DFT results

1. W [Im-3m], Ta on W's site at the coherent twin boundary on (112): r²SCAN Q_Bader(Ta), site nearest the fault plane 0.83 e, d_min(Ta–X) at the site nearest the fault plane, X = any neighboring atom 2.767 Å, Q_Bader(Ta), far from the fault 0.82 e, nearest-neighbor distance of Ta far from the fault 2.762 Å, defect relaxation volume away from the fault, in the bulk-like region 1.7 Å^3
2. distorted cubic TaN(100) without adsorbates, surface Ta atom (bonded to 5 N, and to C of the adsorbate; 0.5 Å below the adsorbate-free surface's top heavy atom) beside reacted CH3F (split into CH3 (on Ta) and F (on Ta)), coverage 0.65 per nm²: r²SCAN on r²SCAN+rVV10 geometries (remark: the thin slab distorts; the surface is metastable, as it has a lower form; other products may be lower) initial-state Bader charge of Ta (no core hole) 1.99 e, Bader charge of Ta with the core hole (hole charge included) 1.46 e
3. pristine β-Ga₂O₃(010), Ta atom (in Cl4Ta; bonded to 4 Cl, and to 2 O of the surface) of reacted TaCl5 (split into Cl4Ta (on Ga and O) and Cl (on Ga)), coverage 0.73 per nm²: r²SCAN on r²SCAN+rVV10 geometries (remark: the surface is metastable, as it has a lower form; other products may be lower) initial-state Bader charge of Ta (no core hole) 2.67 e
4. intermetallic OsAl [Pm3̄m], Ta_Os: r²SCAN q_Bader(Ta) 0.88 e, local magnetic moment on Ta 0 Bohr magnetons, relaxation volume 6.4 Å^3, closest Ta-Al contact 2.74 Å, closest Ta-Os contact 2.87 Å
5. single interstitial Ta atom in a-In₂O₃, charge +5, mean over cells: r²SCAN (remark: a learned potential made the glass) Bader atomic charge of Ta at the migration starting point 3.01 e, initial-state total magnetic moment for migration 0.0 Bohr magnetons, nearest-neighbour distance of Ta in the initial state of migration 1.86 Å, E_strain(IS) of the amorphous host, migration 9.52 eV